{"formula": "monoclinic Al₄AsGa₄Sb₇", "sg": "Cm", "case": "Mg_{Al} (site 4 of 4), sublattice concentration 1/12", "xc": "r2SCAN meta-GGA", "ΔE_sub [eV]": 0.26}
{"formula": "Cl₆GeScTl", "case": "(112̄0) slab, thickness ≈ 10 Å, indices referred to the ordered cell, F substituted for the outermost Cl", "xc": "DFT (PBEsol)", "E_vac − E_CBM [eV]": 3.41}
{"formula": "D022 VAl3", "sg": "I4/mmm", "case": "Re substituting for Al (site 2 of 2), 1 in 27", "xc": "HSE06 hybrid DFT", "ΔE_sub [eV]": 1.80}
{"formula": "BaGe₂Mg₂", "case": "(100) slab, thickness ~9 Å, Al replacing the outermost Mg atoms", "xc": "HSE12", "computed energy band gap [eV]": 0.00}